rock-salt MgO co-substituted with 1 B at Mg sites and 1 N at O sites in 16 formula units, lowest-energy configuration found, zero stress, space group Cm, pseudocubic axes with a ≤ b ≤ c; PBEsol on r2SCAN+rVV10 geometries (remark: not checked against measurements); average magnesium Born charge along a: 1.97 e; ⟨Z*bb⟩ of Mg: 1.97 e; average Born effective charge of Mg along the c axis: 1.97 e; average boron Born charge along a: 2.31 e; ⟨Z*bb⟩ of B: 2.03 e; average Born effective charge of B along the c axis: 2.03 e